First-principles data

* the gas-phase dissociation CH2FCH2F⁺ → CH2F⁺ + CH2F, parent molecule: 1,2-difluoroethane: ωB97M-V//ωB97X-D3(BJ) (remark: not checked against measurements) dissociation energy at 0 K 1.63 eV
* the gas-phase dissociation AlCl(NiPr2)⁺ → Al(NiPr2) + Cl⁺: ωB97M-V//ωB97X-D3(BJ) (remark: not checked against measurements) dissociation energy at 0 K 10.11 eV
* gas-phase dissociation InMe2(O2CH)⁻ (rearranged) → InMe(O2CH)⁻ + CH3: ωB97M-V//ωB97X-D3(BJ) (remark: not checked against measurements) dissociation energy at 0 K 1.26 eV
* the gas-phase dissociation TeHI⁺ → TeI + H⁺: ωB97M-V//ωB97X-D3(BJ) (remark: not checked against measurements) dissociation energy at 0 K 7.42 eV
* gas-phase dissociation 4-FC6H4NH2⁺ → C6H6N (SMILES Nc1cc[c]cc1) + F⁺, parent molecule: 4-fluoroaniline: ωB97M-V//ωB97X-D3(BJ) (remark: not checked against measurements) dissociation energy at 0 K 15.36 eV
* the gas-phase dissociation (CF3)2CHOH⁺ → CF3CH(CF2)OH + F⁺, parent molecule: hexafluoroisopropanol: ωB97M-V//ωB97X-D3(BJ) (remark: not checked against measurements) dissociation energy at 0 K 11.46 eV
* gas-phase dissociation HfCl3(NHMe)⁺ → HfCl3 + NHMe⁺ (rearranged): ωB97M-V//ωB97X-D3(BJ) (remark: not checked against measurements) dissociation energy at 0 K 1.31 eV
* gas-phase dissociation SnCl2(NMe2)⁻ → SnCl2⁻ + NMe2: ωB97M-V//ωB97X-D3(BJ) (remark: not checked against measurements) dissociation energy at 0 K 2.56 eV
* reaction SiF$_2$(OH)⁺(g) → SiF$_2$⁺(g) + OH(g): ωB97M-V//ωB97X-D3(BJ) (remark: not checked against measurements) dissociation energy at 0 K 5.87 eV
* the gas-phase dissociation GeMe3(OtBu)⁺ → GeMe2(OtBu) + CH3⁺: ωB97M-V//ωB97X-D3(BJ) (remark: not checked against measurements) dissociation energy at 0 K 4.54 eV
* reaction SiF$_2$⁺(g) → SiF(g) + F⁺(g): ωB97M-V//ωB97X-D3(BJ) (remark: not checked against measurements) dissociation energy at 0 K 13.31 eV
* gas-phase dissociation Ru(allyl)Cl(CO)⁻ → Ru(allyl)(CO) + Cl⁻: ωB97M-V//ωB97X-D3(BJ) (remark: not checked against measurements) dissociation energy at 0 K 2.02 eV